Simulation summary

[DFT (PBEsol)] Ti12CO3N2 in Cmm2 (remark: doubtful: the cell and its end members may not have kept one structure): excess enthalpy over a mechanical mixture of P42/mnm Ti6C2N and P42/mnm Ti6O2N = -13.06 meV/atom